DFT results

When SnNi2AuIn2 in Cmmm is calculated with r2SCAN, the enthalpy of formation is -0.17 eV per atom.
We ran r2SCAN on Sn2In3IrScY2 in Amm2, orthorhombic and found that its electronic density of states near the Fermi level (within about 0.2 eV) is 0.273 states/eV per atom.
When Li3PSe4 in Pmn21, orthorhombic ((010) in-plane biaxial strain of -0.8%) is calculated with HSE06, the longest center-to-vertex distance in the P coordination polyhedron is 2.209 angstrom and the strain perpendicular to the (010) plane is 0.791 %.
When BiNaS2 in R3m, rhombohedral is calculated with PBEsol, the K_0 is 43 GPa.
When MnCuRbTe2 in I-4m2, tetragonal is calculated with SCAN+rVV10, the max. atomic spin moment m_s is 4.285 μ_B.
We ran PBEsol on Ni5PtPd4 in C2/m, monoclinic (fixed Fe4PtNi5 cell) and found that its ⟨d_NN⟩ is 2.444 angstrom and its average nearest-neighbor distance at the 12-coordinate Pd site is 2.524 angstrom.
When BiAlSe in Pnma, orthorhombic (fixed AlBiTe cell) is calculated with mBEEF, the calculated band gap is 1.39 eV.
When Al2Sc2YN5 in C2/m, monoclinic ((001) in-plane biaxial strain of +1%) is calculated with r2SCAN, the hole effective mass m_h* harmonically averaged over directions is 0.478 m0, the elastic strain energy is 3.102 meV per atom and the avg. in-plane stress (+ = tension) is 4.714 GPa.
When FePd4Zn in P4/mmm (+1.2% shear strain between [110] and [001]) is calculated with PET-OMat-S (machine-learned potential) (remark: not the ground state), the elastic strain energy is 0.519 meV per atom and the shear stress is 0.954 GPa.
When Na2BrI in R-3m, rhombohedral is calculated with MACE-MPA-0 (machine-learned potential), the average volume per atom is 31.2 Å^3/atom.
We ran HSE06 on Al2SSe2 in I41md, tetragonal (-1.2% axial strain in the [110] direction) and found that its calculated band gap is 3.59 eV.
We ran r2SCAN on Mn6CN2 in P-31m, trigonal (pressurized to 15 GPa) and found that its electronic density of states near the Fermi level (within about 0.2 eV) is 0.467 states/eV per atom, its DOS spin polarization near E_F is 12.13 % and its max. atomic spin moment m_s is 2.323 μ_B.
When D8m W5Si3 ((110) in-plane biaxial strain of +1.6%) is calculated with r2SCAN, the average volume per atom is 14.6 Å^3/atom.
When TlCuO2 in P63/mmc is calculated with OFR2 (remark: doubtful: the average over energy may be far from the value at the Fermi level itself, and can even change the other way), the electronic density of states near the Fermi level (within about 0.2 eV) is 0.664 states/eV per atom.
We ran PBEsol on Ni2PdFe2Mn in P4mm, tetragonal and found that its softest optical mode frequency at q = 0 (negative if unstable) is 95.29 cm⁻¹.
We ran r2SCAN on HfTaSeTe3 in Pm and found that its electronic density of states near the Fermi level (within about 0.2 eV) is 0.446 states/eV per atom.